First-principles data

Crystal & Symmetry & System & Method & Remark & Result \\
\hline
RuSbS & P21/c & Br on S's site & DD-RSH-CAM & - & (+1/0) charge transition level above the VBM 0.59 eV; (+1/0) charge transition level below the CBM 0.72 eV; (0/-1) charge transition level above the VBM 0.87 eV; (0/-1) charge transition level below the CBM 0.44 eV \\
monoclinic Cu2CdSiSe3S & Cm, #8 & substitutional vanadium impurity at the Cu site & HSE06 & - & (+1/0) charge transition level above the VBM 1.65 eV; (+1/0) charge transition level below the CBM 0.02 eV \\
monoclinic Cu2CdGeSe2S2 & C2, #5 & substitutional F impurity at the S site (F_S) & DD-RSH-CAM & - & (+1/-1) charge transition level above the VBM 1.25 eV; (+1/-1) charge transition level below the CBM 0.38 eV \\
rhombohedral Ba2Zr7O16 & R-3, #148 & substitutional Nb impurity at the Zr site (Nb_Zr), crystallographic site 3a located at 0, 0, 0 & r2SCAN with HSE06 band edges & - & (+1/0) charge transition level above the VBM 4.43 eV; (+1/0) charge transition level below the CBM 0.99 eV; (0/-1) charge transition level above the VBM 4.81 eV; (0/-1) charge transition level below the CBM 0.62 eV; (-1/-2) charge transition level above the VBM 5.13 eV; (-1/-2) charge transition level below the CBM 0.29 eV \\
CuScHfSe4 & Imma & Nb on Hf's site & HSE06 & - & (+1/0) charge transition level above the VBM 0.03 eV; (+1/0) charge transition level below the CBM 0.56 eV; (0/-1) charge transition level above the VBM 0.55 eV; (0/-1) charge transition level below the CBM 0.03 eV \\
norsethite BaMg(CO3)2 & R-3c, #167 & native O interstitial (O_i) & r2SCAN with HSE06 band edges & further charges may be stable & (0/-2) charge transition level above the VBM 2.58 eV; (0/-2) charge transition level below the CBM 3.70 eV \\
orthorhombic BiCuPdSe3 & P2_12_12_1, #19 & Pd on the Cu site (Pd_Cu) & HSE06 & further charges may be stable & (+1/0) charge transition level above the VBM 0.35 eV; (+1/0) charge transition level below the CBM 0.66 eV; (0/-1) charge transition level above the VBM 0.49 eV; (0/-1) charge transition level below the CBM 0.51 eV \\
cubic PtN2 & Pa-3, #205 & substitutional O impurity at the N site (O_N) & HSE06 & - & (+1/0) charge transition level above the VBM 1.55 eV; (+1/0) charge transition level below the CBM 0.90 eV \\
epsilon-Ag2V4O11 & C2/m, #12 & substitutional C impurity at the O site (C_O), on the 4i (0.32, 0, 0.36) site & r2SCAN with HSE06 band edges & further charges may be stable & (+4/+3) charge transition level above the VBM 1.26 eV; (+4/+3) charge transition level below the CBM 0.64 eV \\
chalcopyrite CuBSe2 & - & native B interstitial (B_i) & r2SCAN with HSE06 band edges & further charges may be stable & (+1/-1) charge transition level above the VBM 1.08 eV; (+1/-1) charge transition level below the CBM 1.31 eV \\
Lu6WO12 & R-3 & W on Lu's site & r2SCAN with HSE06 band edges & further charges may be stable & (+3/+2) charge transition level above the VBM 3.07 eV; (+3/+2) charge transition level below the CBM 1.24 eV; (+2/+1) charge transition level above the VBM 3.37 eV; (+2/+1) charge transition level below the CBM 0.95 eV \\
rhombohedral LaAlO3 & R-3c, #167 & vacancy–vacancy complex (V_O–V_Al) & HSE06 & the host may rearrange around v_Al–v_O(+3); the host may rearrange around v_Al–v_O(+2); a level of v_Al–v_O may be missing & (+3/+2) charge transition level above the VBM 0.47 eV; (+3/+2) charge transition level below the CBM 4.99 eV \\
AlSb & F-43m & Sb on Al's site & DD-RSH-CAM & - & (+2/+1) charge transition level above the VBM 0.58 eV; (+2/+1) charge transition level below the CBM 1.22 eV; (+1/0) charge transition level above the VBM 0.99 eV; (+1/0) charge transition level below the CBM 0.81 eV; (0/-1) charge transition level above the VBM 1.74 eV; (0/-1) charge transition level below the CBM 0.07 eV \\
Li2GeO3 & Cmc21 & Al on Ge's site & r2SCAN with HSE06 band edges & - & (+1/0) charge transition level above the VBM 0.63 eV \\
orthorhombic Y4N2S3 & Pnnm, #58 & substitutional Cl impurity at the S site (Cl_S), Wyckoff position 4g (0.3, 0.8, 0) & r2SCAN with HSE06 band edges & further charges may be stable & (+1/0) charge transition level above the VBM 2.08 eV \\
rhombohedral Ge4Te3Se & R3m, #160 & vacancy on the Te sublattice (V_Te) & HSE06 & further charges may be stable & (0/-2) charge transition level above the VBM 0.07 eV; (0/-2) charge transition level below the CBM 0.41 eV \\
ScAlN2 & Pmc21 & interstitial N & r2SCAN with HSE06 band edges & - & (+1/0) charge transition level above the VBM 1.23 eV \\
Cs2Ni3S4 & P63/mmc & interstitial Li & HSE06 & further charges may be stable & (+1/0) charge transition level above the VBM 1.68 eV; (+1/0) charge transition level below the CBM 0.70 eV \\
ZnGaON & Pca21 & C on N's site & DD-RSH-CAM & - & (+1/0) charge transition level above the VBM 0.92 eV; (+1/0) charge transition level below the CBM 2.50 eV; (0/-1) charge transition level above the VBM 1.91 eV; (0/-1) charge transition level below the CBM 1.51 eV \\
tetragonal Zr3SiO8 & I-42m, #121 & substitutional Nb impurity at the Zr site (Nb_Zr), 4d position, fractional coordinates 0, 0.5, 0.25 & r2SCAN with HSE06 band edges & - & (+1/0) charge transition level above the VBM 4.06 eV; (+1/0) charge transition level below the CBM 1.59 eV; (0/-1) charge transition level below the CBM 1.08 eV \\
Te2Se & P63mc & Se vacancy & HSE06 & further charges may be stable & (+2/0) charge transition level above the VBM 0.66 eV; (+2/0) charge transition level below the CBM 0.14 eV \\
amorphous Si3N4 & - & interstitial Ag, mean over sites & r2SCAN & the same calculation in HSE06 failed its lab check in oxides; a learned potential made the glass & (+3/+2) charge transition level above the VBM -0.75 eV; (+3/+1) charge transition level above the VBM -0.61 eV \\
tetragonal CuZn2InSe4 & I-42m, #121 & substitutional N impurity at the Se site (N_Se) & HSE06 & - & (0/-1) charge transition level above the VBM 0.06 eV; (0/-1) charge transition level below the CBM 1.37 eV \\
trigonal TlPt2Se3 & P-3m1, #164 & vacancy on the Se sublattice (V_Se) & HSE06 & - & (0/-1) charge transition level above the VBM 0.71 eV; (0/-1) charge transition level below the CBM 0.28 eV; (-1/-2) charge transition level above the VBM 0.92 eV; (-1/-2) charge transition level below the CBM 0.07 eV \\
hexagonal BN & - & vacancy–C complex (V_N–C_N) & HSE06 & C_N–v_N(0) is lower with its parts further apart; C_N–v_N(-1) is lower with its parts further apart & (0/-1) charge transition level above the VBM 4.37 eV; (0/-1) charge transition level below the CBM 1.19 eV \\
monoclinic Cu2HfTe2Se & C2/m, #12 & substitutional Fe impurity at the Hf site (Fe_Hf) & HSE06 & further charges may be stable & (-1/-2) charge transition level above the VBM 0.28 eV; (-1/-2) charge transition level below the CBM 0.61 eV \\
orthorhombic Ca2Ge & - & substitutional B impurity at the Ge site (B_Ge) & HSE06 & - & (0/-1) charge transition level above the VBM 0.33 eV; (0/-1) charge transition level below the CBM 0.41 eV \\
alpha-MgSO4 & - & substitutional vanadium impurity at the Mg site & r2SCAN with HSE06 band edges & - & (+2/+1) charge transition level above the VBM 1.08 eV; (+2/+1) charge transition level below the CBM 6.71 eV; (+1/0) charge transition level above the VBM 3.28 eV; (+1/0) charge transition level below the CBM 4.51 eV \\
monoclinic YSc3Se6 & P2_1/m, #11 & substitutional Mn impurity at the Sc site (Mn_Sc), at (0.71, 0.25, 0.98) on a 2e lattice site & r2SCAN with HSE06 band edges & - & (0/-1) charge transition level above the VBM 0.54 eV; (0/-1) charge transition level below the CBM 0.63 eV \\
diamond (C) & - & Ir on a lattice site (Ir_C) & r2SCAN with HSE06 band edges & - & (+1/0) charge transition level above the VBM 3.35 eV; (+1/0) charge transition level below the CBM 1.96 eV; (0/-1) charge transition level above the VBM 4.45 eV; (0/-1) charge transition level below the CBM 0.86 eV \\
theta-Al2O3 & - & vacancy–vacancy complex (V_O–V_O) & HSE06 & at or just beyond a band edge in HSE06 & (-1/-2) charge transition level above the VBM 6.81 eV; (-1/-2) charge transition level below the CBM -0.24 eV \\
M-TbTaO4 & - & vacancy on the O sublattice (V_O), on the 8f position with (x, y, z) = (0.24, 0.47, 0.21) & HSE06 & 4f levels left out & (-1/-2) charge transition level above the VBM 5.60 eV; (-1/-2) charge transition level below the CBM 0.11 eV \\